Computed values

Within anisotropic Eliashberg theory in PBEsol, B2 IrSc in Pm-3m is found to have a T_c (aniso. Eliashberg) of 0.0 K. Within anisotropic Eliashberg theory in PBEsol, Al3CoSc3Ge2 in P-62m is found to have a T_c (aniso. Eliashberg) of 0.0 K.